{"compound": "amorphous Ga-Zn oxide (Ga:Zn = 1:5)", "system": "Zn atom (bonded to 4 O at 1.92 to 2.00 Å), defect-free, quenched sample 5", "method": "LAK on r2SCAN geometries", "remark": "such values missed their lab check; a learned potential made the glass", "⁶⁷Zn quadrupolar coupling constant C_Q [MHz]": -12.3}
{"compound": "amorphous In-Zn oxide (In:Zn = 1:2)", "system": "Zn atom (bonded to 4 O; 3.30 Å from the defect) at interstitial H (charge +1; as a hydroxyl; nearest metals Zn at 2.4 Å, Zn at 2.5 Å, Zn at 2.6 Å, In at 2.7 Å and Zn at 3.0 Å)", "method": "HSE06 on r2SCAN geometries", "remark": "such values missed their lab check; a learned potential made the glass; the sign means little, as η is near 1", "⁶⁷Zn quadrupolar coupling constant C_Q [MHz]": -17.9}